First-principles data

crystal; space group; case; theory; calculated smallest direct gap [eV]
AgZn2GaSe4 (silver zinc gallium selenide); I-42m; -; TASK; 2.063
ZnInAsSe; R3m; +1% biaxial strain in the (0001) plane, other dimensions held; r2SCAN+D3(BJ); 0.555
CdSn2I6; C2/m; -1% uniaxial strain along [100]; HISS; 2.742
HfSn2S6 (hafnium tin sulfide); R-3; -; QSGW; 2.417